Computed values

DFT-r2SCAN predicts that In diffusion along the coincidence-site-lattice interface between Ru(0001) and Ti-terminated TiN(111) (16:13 supercell match, relative rotation 13.9°, with the strain (0.3% and 0.3%) applied to TiN) (remark: this method missed its lab check; an idealized interface) has an energy change on segregation from the lowest-energy site in bulk Ru (negative if energetically favourable) of -0.73 eV.
TASK on r²SCAN geometries predicts that the F-43m phase of AlAs with Zn-for-Al substitution at 6.25% of the Al positions (doping level 1.4×10²¹ cm⁻³) (periodically repeated neutral dopants, lattice constants fixed at the undoped r2SCAN values, no SOC) (remark: not checked against measurements) has a Fermi level position below the VBM in a rigid-band model of the undoped host with the same number of holes of 0.232 eV and an electronic density of states at EF from the undoped band structure, held rigid with the same number of valence band holes of 8.8e+21 per eV per cm³.
DFT (LDA) gives t-Hf0.5Zr0.5O2 (P42/nmc) with 3.12% N on the anion sites and 1.56% compensating O vacancies (per O site) (εxx = εyy = -2% referred to the polar phase's (111) plane, this phase's own lowest-energy orientation, one SQS realization, Hf16Zr16O61N2) (remark: not checked against measurements) a minimum pseudocubic lattice parameter of 5.019 angstrom, an intermediate axis length of the pseudocubic unit cell of 5.029 angstrom and a max(apc, bpc, cpc) of 5.076 angstrom.
r²SCAN with semicore states predicts that an O atom (bonded to 2 In and 2 Ga at 1.86 to 2.37 Å) in amorphous In-Ga-Zn oxide (In:Ga:Zn = 3:2:1) (defect-free, quenched sample 7) (remark: such values missed their lab check; a learned potential made the glass; the sign means little, as η is near 1) has a ¹⁷O NMR quadrupolar coupling parameter C_Q of 2.88 MHz.
DFT-r2SCAN predicts that the fluorine–silicon complex (F(O)–Si(Y)) in cubic yttrium oxide [#206] (most stable configuration of each charge state) (remark: not checked against measurements) has a defect relaxation volume in charge state +2 at EF = E_VBM of -11.4 Å^3, a charge-state +2 relaxation volume, Fermi level pinned to the conduction band edge of -2.7 Å^3, a lowest (most negative or least positive) strain derivative of the formation energy among defect orientations, (001) biaxial tension, charge state +2, Fermi level at the valence band maximum of 76 meV/%, a (dE_f/dε_∥)_max over orientations, (001) biaxial strain, tension positive, q = +2, EF = E_VBM of 121 meV/%, a dE_f/dε for uniaxial stress ∥ [110] (ε > 0 in tension, q = +2, EF = E_VBM, min. over orientations) of 16 meV/% and a strain coefficient of the formation energy (tension positive) for uniaxial loading along [110] with free lateral relaxation, most positive over orientations, charge +2, Fermi level at EV of 65 meV/%.
r²SCAN+rVV10 gives the reaction O-GeF3* + H2O → O-GeF2(OH)* + HF (co-reactant's ligand exchange; following O-H* + GeF4 → O-GeF3* + HF; the grafted Ge is bonded to one O of the surface) on α-cristobalite SiO2(101) with 4.9 single silanols per nm² (1.63 nm² cell) (remark: charges from the smooth valence density) a Bader charge on the reacting Ge atom in the transition state of 2.65 e and a Bader charge on the reacting F atom in the transition state of -0.76 e.
HISS predicts that interstitial O in amorphous In-Zn oxide (In:Zn = 2:1) (at a site where it rests at charge 0 as a peroxide ion, with O bonded to In at 2.16 Å, In at 2.36 Å, In at 2.43 Å, In at 2.57 Å, and O bonded to In at 2.20 Å, In at 2.31 Å, Fermi level at the conduction band minimum, against ½O2) (remark: a learned potential made the glass; not checked against measurements, and a related check on crystals missed; a single hole may be bound too weakly; one site in one model; a lower form of another sort isn't counted) has an E_form, charge state -1 of 0.38 eV.
HISS predicts that a Si dangling bond (backed by three Si, a centre of the Pb family) near the interface of Si2N2O on Si(001) (0.8 Å into the Si from interface 1, total charge 0, reaction: Si• + H2 → Si-H + H) (remark: one path at one site in one model; an end point may not be fully relaxed; the same calculation in HSE06 missed its lab check) has a reaction energy referenced to isolated reactants, with the products fully separated of 1.21 eV.